Relaxed structures from a DFT study of As on Ga's site at the perfect screw dislocation in GaP (F-43m)

They can include metastable forms and reference structures, such as a clean host or a free molecule. Learned potentials proposed many of the starting structures, and made any amorphous part.

The defect in the dipole's cell (AsGa287P288), relaxed in r2SCAN:
576
Lattice="20.4179 -18.8984 1.9269 19.8643 18.8984 -1.9277 0 0 15.4207" pbc="T T T"
Ga 28.947 9.837 -0.941
P 13.311 8.987 -0.705
P 26.705 9.105 -0.733
P 24.477 5.956 -0.561
Ga 13.306 6.628 -0.643
Ga 15.535 9.789 -0.564
Ga 24.453 13.031 -0.571
P 17.797 5.887 -0.483
Ga 20.018 6.697 -0.474
P 20.01 9.057 -0.506
Ga 22.235 9.864 -0.549
P 15.533 12.149 -0.52
P 22.226 12.225 -0.483
Ga 17.752 12.958 -0.443
Ga 17.824 3.53 -0.348
P 17.728 15.316 -0.292
Ga 19.939 16.136 -0.272
Ga 28.685 0.628 -0.05
P 36.932 -0.441 0.047
Ga 39.135 0.383 0.048
P 19.864 18.491 -0.012
Ga 5.563 0.459 0.103
P 24.69 -3.516 0.362
Ga 13.577 -2.842 0.366
P 5.475 2.806 0.375
Ga 34.589 3.468 0.414
Ga 26.915 -2.719 0.452
P 32.361 2.627 0.551
Ga 7.699 3.558 0.61
Ga 11.351 -6.053 0.742
P 11.395 -3.735 0.662
P 7.701 5.929 0.712
P 29.225 -6.673 0.815
Ga 30.084 6.68 0.858
P 30.084 9.042 0.939
Ga 9.933 6.675 1.03
P 9.941 9.041 0.953
P 9.091 -6.701 1.072
P 27.827 6.004 1.149
Ga 31.434 -5.876 1.177
Ga 27.812 3.676 1.181
Ga 12.179 9.794 1.174
Ga 25.591 9.881 1.239
P 31.39 -3.48 1.305
P 12.236 2.68 1.294
P 14.438 5.858 1.327
P 25.592 12.248 1.312
Ga 16.664 6.658 1.422
Ga 23.363 6.729 1.382
P 16.658 9.019 1.379
P 23.361 9.089 1.363
Ga 18.881 9.826 1.423
Ga 14.403 12.943 1.392
P 4.556 -3.502 1.525
Ga 6.767 -2.664 1.455
P 10.301 -0.553 1.503
P 25.613 2.817 1.469
Ga 14.452 3.495 1.467
P 21.141 5.921 1.462
P 18.871 12.185 1.478
Ga 21.091 12.994 1.469
Ga 33.64 -2.8 1.559
P 18.948 2.742 1.614
Ga 21.16 3.561 1.591
P 21.058 15.352 1.626
Ga 25.56 0.458 1.721
Ga 12.439 0.354 1.843
P 33.445 -0.459 1.923
P 16.822 -0.434 1.946
P 23.397 -0.375 1.882
Ga 2.192 0.42 1.935
Ga 19.026 0.389 1.891
P 6.685 -0.325 2.01
Ga 35.711 0.351 1.975
P 19.219 -16.157 2.214
Ga 21.435 -15.338 2.225
P 21.339 -3.544 2.197
Ga 16.886 -2.791 2.187
Ga 23.552 -2.72 2.229
P 19.149 -6.715 2.348
P 14.674 -3.606 2.313
P 35.711 2.703 2.306
Ga 4.359 3.587 2.313
P 21.415 -12.977 2.354
Ga 16.935 -12.252 2.397
Ga 23.638 -12.17 2.426
P 16.931 -9.888 2.446
Ga 19.157 -9.078 2.398
Ga 14.684 -5.966 2.443
Ga 21.371 -5.903 2.352
P 14.705 -13.061 2.488
P 23.638 -9.805 2.452
P 25.873 -6.631 2.506
P 28.155 -3.47 2.499
Ga 10.197 -2.802 2.499
Ga 25.864 -8.996 2.582
As 28.935 0.47 2.565
P 8.824 2.886 2.623
Ga 31.242 3.444 2.602
Ga 12.459 -9.112 2.652
P 12.462 -6.756 2.667
Ga 28.115 -5.847 2.685
P 31.205 5.825 2.715
Ga 8.743 0.565 2.898
Ga 28.953 9.845 2.918
P 28.959 2.765 3.018
P 11.079 5.873 3.023
P 32.599 -6.745 3.093
Ga 7.966 -5.865 3.061
Ga 11.076 3.5 3.119
Ga 26.716 6.723 3.133
P 13.299 9.02 3.149
P 26.716 9.086 3.136
P 7.988 -3.488 3.223
Ga 13.307 6.653 3.213
Ga 30.327 -2.634 3.318
P 24.487 5.946 3.302
P 20.005 9.052 3.347
Ga 15.529 9.802 3.289
Ga 22.23 9.858 3.307
P 15.521 12.163 3.331
Ga 24.448 13.024 3.278
Ga 24.503 3.588 3.407
P 17.788 5.878 3.371
Ga 20.01 6.691 3.381
P 22.223 12.219 3.369
Ga 17.743 12.968 3.413
P 34.802 -3.597 3.461
Ga 3.406 -2.725 3.511
P 15.587 2.702 3.452
P 22.29 2.779 3.534
Ga 17.809 3.517 3.508
Ga 37.016 -2.79 3.575
P 26.863 -0.288 3.584
P 17.713 15.328 3.563
Ga 19.926 16.144 3.586
P 3.263 -0.379 3.842
P 20.155 -0.404 3.838
P 36.946 -0.434 3.821
Ga 15.628 0.356 3.813
Ga 22.347 0.425 3.801
P 19.84 18.499 3.85
P 13.381 -0.46 3.916
Ga 5.443 0.427 3.923
Ga 39.154 0.387 3.861
Ga 32.399 0.304 4.025
P 22.562 -16.123 4.128
P 18.011 -3.582 4.126
Ga 20.222 -2.76 4.097
Ga 18.076 -15.385 4.168
P 24.723 -3.468 4.216
Ga 13.524 -2.81 4.22
P 5.485 2.798 4.23
P 18.062 -13.02 4.305
Ga 20.288 -12.206 4.289
P 20.286 -9.841 4.327
P 22.513 -6.66 4.303
Ga 18.03 -5.943 4.27
Ga 26.964 -2.665 4.278
Ga 34.575 3.482 4.295
P 24.76 -12.952 4.359
Ga 15.81 -9.118 4.39
Ga 22.514 -9.028 4.363
P 15.81 -6.755 4.355
Ga 24.745 -5.846 4.39
Ga 13.581 -12.29 4.463
Ga 26.985 -12.162 4.528
P 13.585 -9.927 4.53
P 26.988 -9.803 4.532
P 11.279 -3.512 4.497
P 30.213 -0.464 4.546
P 32.355 2.666 4.471
Ga 7.688 3.674 4.505
Ga 11.301 -5.908 4.591
P 7.684 6.005 4.581
P 29.238 -6.69 4.672
Ga 30.085 6.644 4.712
Ga 29.225 -9.051 4.754
P 30.082 9.016 4.786
P 9.943 9.052 4.81
P 9.082 -6.683 4.934
Ga 9.937 6.688 4.883
Ga 31.494 -6.017 5.012
P 27.866 5.854 4.992
P 31.528 -3.698 5.111
Ga 27.866 3.462 5.123
Ga 12.18 9.796 5.059
Ga 25.582 9.881 5.086
P 12.222 2.631 5.177
P 14.431 5.841 5.177
Ga 23.359 6.72 5.237
P 16.654 9.016 5.227
P 23.356 9.082 5.217
P 25.576 12.24 5.167
Ga 6.784 -2.7 5.283
P 25.621 2.798 5.345
Ga 14.443 3.471 5.329
P 21.137 5.92 5.314
Ga 16.657 6.652 5.275
Ga 18.879 9.826 5.274
P 18.872 12.188 5.327
Ga 14.406 12.932 5.263
Ga 21.095 12.999 5.32
P 4.561 -3.515 5.373
Ga 33.71 -2.827 5.419
Ga 21.161 3.562 5.441
Ga 8.712 0.522 5.515
P 18.947 2.742 5.463
P 21.067 15.36 5.473
Ga 25.771 0.465 5.61
P 16.819 -0.442 5.738
P 23.533 -0.363 5.724
Ga 19.015 0.386 5.71
P 33.745 -0.476 5.762
P 6.575 -0.374 5.797
Ga 2.185 0.421 5.819
Ga 35.9 0.359 5.808
Ga 12.348 0.318 5.911
Ga 16.877 -2.796 6.025
P 19.218 -16.158 6.059
Ga 21.434 -15.343 6.072
P 14.666 -3.616 6.135
P 21.357 -3.534 6.056
Ga 23.574 -2.71 6.093
P 21.416 -12.981 6.206
P 19.156 -6.709 6.207
Ga 21.38 -5.897 6.209
P 35.748 2.704 6.154
Ga 4.355 3.586 6.152
Ga 16.935 -12.245 6.256
Ga 23.639 -12.173 6.279
P 16.935 -9.881 6.306
P 23.635 -9.811 6.305
Ga 19.16 -9.072 6.255
Ga 14.68 -5.976 6.282
P 14.709 -13.05 6.361
Ga 25.864 -9.018 6.43
P 25.863 -6.654 6.357
P 28.123 -3.509 6.358
P 8.818 2.762 6.413
Ga 12.453 -9.125 6.473
P 12.452 -6.762 6.461
Ga 28.097 -5.873 6.53
Ga 31.192 3.478 6.517
Ga 10.194 -2.897 6.566
P 31.211 5.854 6.59
Ga 28.948 9.825 6.765
Ga 7.945 -5.879 6.927
P 10.287 -0.572 6.907
P 30.561 -0.625 6.866
Ga 11.037 3.5 6.948
P 11.065 5.866 6.873
Ga 26.718 6.707 6.938
P 32.597 -6.746 7.003
Ga 30.378 -2.931 6.987
P 28.985 2.704 7.039
P 13.31 8.985 7.003
P 26.713 9.07 6.962
P 7.947 -3.516 7.108
P 24.488 5.934 7.148
Ga 13.305 6.627 7.066
Ga 15.534 9.786 7.146
Ga 24.449 13.034 7.135
P 17.793 5.889 7.224
Ga 20.014 6.698 7.235
P 20.006 9.059 7.201
Ga 22.231 9.865 7.158
P 15.534 12.145 7.188
P 22.223 12.227 7.225
P 34.812 -3.611 7.348
P 15.611 2.709 7.31
Ga 24.501 3.575 7.286
Ga 17.752 12.958 7.268
Ga 37.019 -2.791 7.448
Ga 3.418 -2.715 7.359
P 22.283 2.775 7.383
Ga 17.821 3.532 7.358
P 17.732 15.317 7.418
Ga 19.941 16.138 7.439
P 26.766 -0.381 7.631
Ga 22.35 0.42 7.612
P 3.343 -0.366 7.701
P 20.135 -0.4 7.669
P 36.955 -0.437 7.73
Ga 32.554 0.286 7.705
Ga 15.785 0.366 7.659
Ga 39.15 0.386 7.745
P 19.867 18.493 7.696
P 13.636 -0.487 7.75
Ga 5.56 0.459 7.812
Ga 20.212 -2.755 7.943
P 22.556 -16.12 7.984
Ga 18.094 -15.372 8.022
P 17.997 -3.573 7.976
Ga 28.904 0.474 8.049
Ga 20.293 -12.205 8.141
Ga 18.024 -5.935 8.123
P 24.708 -3.514 8.078
Ga 13.574 -2.844 8.075
P 5.473 2.806 8.083
Ga 34.592 3.474 8.138
P 18.072 -13.013 8.158
P 24.76 -12.951 8.216
P 20.286 -9.844 8.181
Ga 15.805 -9.104 8.246
Ga 22.511 -9.038 8.219
P 15.8 -6.741 8.21
P 22.505 -6.677 8.159
Ga 24.731 -5.873 8.246
Ga 26.934 -2.706 8.166
Ga 13.578 -12.258 8.326
P 32.381 2.632 8.304
Ga 7.698 3.556 8.32
Ga 26.98 -12.146 8.412
P 13.573 -9.889 8.387
P 26.986 -9.79 8.401
P 11.393 -3.738 8.37
P 7.7 5.926 8.422
P 29.232 -6.679 8.531
Ga 11.349 -6.058 8.45
Ga 29.229 -9.047 8.615
Ga 30.084 6.682 8.571
P 30.085 9.046 8.649
Ga 9.932 6.67 8.741
P 9.941 9.035 8.665
P 9.089 -6.71 8.779
Ga 31.463 -5.942 8.904
Ga 27.842 3.657 8.919
P 27.831 5.991 8.856
Ga 12.185 9.768 8.896
Ga 25.592 9.877 8.928
P 31.452 -3.57 9.03
P 12.235 2.679 9.003
P 14.437 5.858 9.037
P 25.592 12.245 9.01
Ga 16.662 6.657 9.132
Ga 23.365 6.726 9.083
P 16.657 9.018 9.09
P 23.361 9.087 9.065
Ga 18.88 9.826 9.133
Ga 14.414 12.92 9.111
P 4.552 -3.5 9.234
Ga 6.764 -2.664 9.165
P 10.299 -0.554 9.211
P 25.633 2.792 9.203
Ga 14.45 3.495 9.176
P 21.141 5.919 9.165
P 18.87 12.186 9.19
Ga 21.09 12.995 9.179
Ga 33.683 -2.827 9.281
P 18.944 2.742 9.318
Ga 21.157 3.559 9.294
P 21.057 15.353 9.338
Ga 25.592 0.419 9.488
P 33.6 -0.477 9.648
P 16.82 -0.434 9.646
P 23.409 -0.38 9.594
Ga 2.194 0.421 9.645
Ga 12.438 0.353 9.552
Ga 19.025 0.389 9.585
P 6.681 -0.325 9.72
Ga 35.814 0.355 9.688
P 19.223 -16.155 9.918
Ga 21.438 -15.337 9.932
P 21.336 -3.546 9.904
Ga 16.885 -2.79 9.892
Ga 23.549 -2.726 9.939
P 14.673 -3.605 10.021
P 35.741 2.707 10.015
Ga 4.36 3.587 10.023
P 21.416 -12.976 10.063
Ga 16.94 -12.247 10.108
Ga 23.638 -12.171 10.135
Ga 19.159 -9.076 10.107
P 19.148 -6.715 10.057
Ga 21.37 -5.905 10.061
P 14.715 -13.055 10.206
P 16.934 -9.884 10.156
P 23.637 -9.807 10.162
P 25.869 -6.637 10.219
Ga 14.684 -5.964 10.151
P 28.135 -3.481 10.234
Ga 10.196 -2.802 10.207
Ga 25.863 -9 10.292
P 8.822 2.885 10.334
Ga 31.227 3.503 10.334
Ga 12.459 -9.109 10.362
P 12.462 -6.753 10.376
Ga 28.111 -5.858 10.397
P 31.225 5.872 10.434
Ga 8.741 0.563 10.607
Ga 28.864 0.584 10.596
Ga 28.952 9.856 10.623
P 11.079 5.869 10.735
P 32.613 -6.779 10.826
Ga 7.965 -5.866 10.766
P 28.965 2.907 10.822
Ga 11.076 3.497 10.83
Ga 26.702 6.754 10.819
P 26.71 9.109 10.833
P 7.987 -3.488 10.93
Ga 13.309 6.645 10.93
P 13.303 9.009 10.872
Ga 30.343 -2.805 10.984
P 24.482 5.951 11.004
Ga 15.533 9.794 11.005
Ga 22.232 9.858 11.011
Ga 24.451 13.022 10.982
Ga 24.493 3.591 11.109
P 17.789 5.877 11.079
Ga 20.012 6.69 11.087
P 20.007 9.05 11.055
P 15.527 12.154 11.053
P 22.225 12.219 11.077
Ga 17.747 12.963 11.129
P 34.824 -3.622 11.184
Ga 3.405 -2.724 11.222
P 15.586 2.702 11.16
P 22.278 2.781 11.237
Ga 17.808 3.516 11.214
Ga 37.032 -2.797 11.293
P 17.717 15.322 11.285
Ga 19.929 16.142 11.302
P 26.803 -0.327 11.423
P 20.132 -0.407 11.535
Ga 15.629 0.356 11.519
Ga 22.315 0.426 11.489
P 13.382 -0.458 11.624
P 3.26 -0.378 11.556
P 36.983 -0.44 11.554
Ga 5.441 0.427 11.635
Ga 39.18 0.386 11.584
P 19.845 18.496 11.578
Ga 32.588 0.349 11.664
P 22.563 -16.122 11.837
P 18.006 -3.581 11.834
Ga 20.216 -2.761 11.801
Ga 18.095 -15.378 11.879
P 24.693 -3.498 11.928
Ga 13.525 -2.808 11.929
P 5.484 2.799 11.941
P 18.07 -13.016 12.015
Ga 20.293 -12.205 11.999
P 20.284 -9.843 12.037
P 22.501 -6.672 12.013
Ga 18.031 -5.94 11.979
Ga 26.905 -2.663 11.998
P 30.436 -0.545 11.964
Ga 34.605 3.496 11.998
P 24.759 -12.953 12.069
Ga 15.816 -9.107 12.1
Ga 22.51 -9.035 12.074
P 15.812 -6.748 12.065
Ga 24.727 -5.863 12.101
Ga 13.594 -12.264 12.173
Ga 26.984 -12.165 12.239
P 13.594 -9.908 12.241
P 26.985 -9.807 12.243
P 11.279 -3.508 12.206
P 32.386 2.683 12.163
Ga 7.688 3.674 12.217
Ga 11.301 -5.903 12.299
P 7.684 6.005 12.292
P 29.233 -6.7 12.386
Ga 30.076 6.681 12.415
Ga 29.223 -9.06 12.466
P 9.943 9.05 12.522
P 30.082 9.045 12.497
P 9.082 -6.674 12.641
Ga 9.937 6.686 12.595
Ga 31.492 -6.049 12.735
P 27.828 5.974 12.715
P 31.528 -3.727 12.834
Ga 27.807 3.623 12.773
Ga 12.178 9.796 12.777
Ga 25.58 9.89 12.794
P 12.224 2.631 12.889
P 14.434 5.837 12.893
Ga 23.356 6.729 12.94
P 16.659 9.011 12.942
P 23.355 9.088 12.924
P 25.577 12.246 12.876
Ga 6.786 -2.7 12.992
P 25.601 2.818 13.046
Ga 14.446 3.468 13.042
P 21.136 5.921 13.023
Ga 16.661 6.648 12.987
Ga 18.884 9.822 12.986
P 18.877 12.183 13.041
Ga 14.402 12.931 12.977
Ga 21.099 12.996 13.031
P 4.562 -3.517 13.081
Ga 33.715 -2.851 13.124
Ga 21.154 3.563 13.146
Ga 8.713 0.522 13.225
P 18.942 2.742 13.172
P 21.071 15.357 13.186
Ga 25.633 0.463 13.276
P 16.814 -0.441 13.447
P 23.437 -0.364 13.435
Ga 19.008 0.387 13.417
P 33.766 -0.495 13.471
P 6.576 -0.374 13.507
Ga 2.188 0.42 13.538
Ga 35.922 0.357 13.533
Ga 12.351 0.318 13.622
Ga 16.877 -2.795 13.735
P 19.229 -16.158 13.772
Ga 21.442 -15.342 13.785
P 14.666 -3.612 13.846
P 21.34 -3.539 13.766
Ga 23.551 -2.712 13.796
P 21.419 -12.981 13.918
P 19.151 -6.71 13.918
Ga 21.374 -5.9 13.919
P 35.757 2.702 13.861
Ga 4.357 3.586 13.865
Ga 16.945 -12.239 13.966
Ga 23.641 -12.174 13.991
P 16.937 -9.877 14.016
P 23.633 -9.813 14.016
Ga 19.161 -9.072 13.966
Ga 14.682 -5.97 13.993
P 14.72 -13.039 14.067
Ga 25.862 -9.022 14.142
P 25.855 -6.659 14.067
P 28.09 -3.516 14.054
P 8.819 2.762 14.124
Ga 12.456 -9.11 14.182
P 12.454 -6.751 14.172
Ga 28.088 -5.879 14.241
Ga 31.199 3.508 14.188
Ga 10.196 -2.895 14.277
P 30.405 -0.555 14.267
P 31.207 5.875 14.285
Ga 7.946 -5.875 14.637
Ga 30.328 -2.888 14.641
P 10.289 -0.57 14.618
P 11.066 5.867 14.584
P 32.591 -6.742 14.728
P 28.936 2.85 14.661
Ga 11.038 3.5 14.659
Ga 26.696 6.757 14.666
P 7.949 -3.513 14.818
P 15.614 2.708 15.024
Ga 24.48 3.6 14.972
P 34.799 -3.61 15.067
Ga 3.422 -2.719 15.07
P 22.271 2.782 15.093
Ga 37.009 -2.793 15.163
P 26.627 -0.407 15.265
Ga 32.475 0.3 15.309
Ga 22.31 0.426 15.33
P 3.348 -0.369 15.416
P 20.109 -0.401 15.388
Ga 15.79 0.366 15.374
P 13.639 -0.486 15.464
P 22.557 -16.121 15.699
Ga 18.103 -15.372 15.733
P 17.993 -3.574 15.689
Ga 20.206 -2.756 15.657
Ga 18.023 -5.935 15.835
P 18.074 -13.014 15.869
P 24.761 -12.95 15.928
Ga 20.295 -12.206 15.853
P 20.286 -9.845 15.892
Ga 22.51 -9.039 15.93
P 15.799 -6.74 15.922
P 22.5 -6.678 15.87
Ga 13.58 -12.25 16.028
Ga 15.807 -9.102 15.956
Ga 24.725 -5.876 15.957
Ga 26.981 -12.144 16.124
P 13.574 -9.883 16.095
P 26.987 -9.787 16.112
Ga 29.229 -9.042 16.325
